Al2SbAs (P-4m2), Si on Al's site, an ordered alloy by hybrid DFT (HSE06) -> nearest-neighbour Si–As distance, charge state +1 2.43 angstrom, off-center displacement of Si (charge state +1) 0.02 angstrom